Simulation summary

Cu3In (P6_3/mmc), (0001) surface, 10.7 Å film / MS-PBEl (remark: doubtful) / WF 4.5 eV
Hf4AuGeN2 (P-6m2), (11-20) surface, 6.4 Å film / DFT (LDA) / WF 3.5 eV
TiNbWAl (P4mm), (110) surface, 11.5 Å film / hybrid DFT (HSE06) / WF 4.7 eV
Sc3AsTe (P2_1/m), (1 0 0) surface, 12.8 Å film / DFT (PBEsol) / WF 2.7 eV